DFT results

## BaAl2S4 (I422), (100) surface
DFT (r2SCAN) results
surface energy σ: 0.27 J/m²

## Ca7Ni13 (Cmcm), (100) surface
DFT (r2SCAN) results
surface energy σ: 0.96 J/m²